Simulation summary

compound & space group & system & theory & valence band maximum below the vacuum level [eV] \\
\hline
BeLiAs & No. 129 & (100) face, 11.3 Å thin film & AM05 & 4.13 \\